Computed values

As1 Cu3 S1 (P2₁/m)
functional: r2SCAN
N(E_F): 0.44 per eV per atom

Fe3 La2 Si5 (Ibam)
functional: r2SCAN
N(E_F): 0.39 per eV per atom

La4 Ru1 Si1 (C2/c)
functional: r2SCAN
N(E_F): 0.70 per eV per atom

SrNiRhGa2 (I-4m2)
functional: r2SCAN
N(E_F): 0.32 per eV per atom

Co2 Y1 Zn4 (I4/mmm)
functional: r2SCAN
N(E_F): 0.40 per eV per atom

PdAgZn4 (Cmmm)
functional: r2SCAN
N(E_F): 0.23 per eV per atom

La1 Si1 Y1 (I4/mmm)
functional: r2SCAN
N(E_F): 0.64 per eV per atom

La6PdSe5 (C2/m)
functional: r2SCAN+rVV10
N(E_F): 0.46 per eV per atom

Rh3CuB2 (C2/m)
functional: r2SCAN
N(E_F): 0.44 per eV per atom

K8 O6 Pa1 (R3̄)
functional: r2SCAN+rVV10
N(E_F): 0.11 per eV per atom

Al3 Ba2 Cu2 (C2/m)
functional: r2SCAN
N(E_F): 0.44 per eV per atom

SrRh6SiAs3 (P-6m2)
functional: r2SCAN
N(E_F): 0.43 per eV per atom

Al1 Pd4 Sn3 Sr2 (P4̄m2)
functional: r2SCAN
N(E_F): 0.53 per eV per atom

Cu3 Fe1 Sc4 (P4/mmm)
functional: r2SCAN
N(E_F): 0.88 per eV per atom

Ba2 Ga1 Mg3 Sn4 (P4̄m2)
functional: r2SCAN
N(E_F): 0.25 per eV per atom

CrCoIr6 (P4/mmm)
functional: r2SCAN
N(E_F): 0.77 per eV per atom

HfZrCo (Fddd)
functional: r2SCAN
N(E_F): 0.98 per eV per atom

O2 Sb3 Sr6 (I4/mmm)
functional: r2SCAN+rVV10
N(E_F): 0.50 per eV per atom

Ni5 Pd7 (C2/m)
functional: r2SCAN
N(E_F): 0.79 per eV per atom

In2 Pt9 Zr1 (P4/mmm)
functional: r2SCAN
N(E_F): 0.57 per eV per atom

FeNi5 (C2/m)
functional: r2SCAN
N(E_F): 0.80 per eV per atom

Ba2PtSb2 (C2/m)
functional: r2SCAN+rVV10
N(E_F): 0.38 per eV per atom

Cu1 Pb1 Tb1 (P6₃mc)
functional: r2SCAN
N(E_F): 0.12 per eV per atom

Pd5 Sn2 Y2 (P4/mmm)
functional: r2SCAN
N(E_F): 0.38 per eV per atom

La2MnRh3Ge4 (P-4m2)
functional: r2SCAN
N(E_F): 0.49 per eV per atom

Li4 Mn1 Se8 U3 (R3̄m)
functional: r2SCAN
N(E_F): 0.19 per eV per atom

Hf5 N6 V1 (C2/m)
functional: r2SCAN
N(E_F): 0.34 per eV per atom

Se4 Ta2 Te2 W1 (P3m1)
functional: r2SCAN+rVV10
N(E_F): 0.34 per eV per atom

Ag1 Ba2 Ga2 (C2/m)
functional: r2SCAN
N(E_F): 0.55 per eV per atom

D03 Ni₃Sn
functional: r2SCAN
N(E_F): 0.65 per eV per atom

Au3 Ga1 Mg4 (P4/mmm)
functional: r2SCAN
N(E_F): 0.29 per eV per atom

WMnP (Pnma)
functional: r2SCAN
N(E_F): 0.42 per eV per atom